Computed values

compound & theory & TS Ta···N distance (bond cleavage) [Å] & imaginary frequency of the transition state (magnitude, rigid slab) [cm^-1] & Q_ads^TS (Bader, net) [e] & ΔZPE‡ (forward) [eV] \\
\hline
Ta(CH₃O)₂(NH₂)* decomposition to Ta(CH₃O)₂* and NH₂* over the N-terminated (101̄1) facet of epsilon-TaN & rev-vdW-DF2 & 3.42 & 131 & -0.01 & -0.07 \\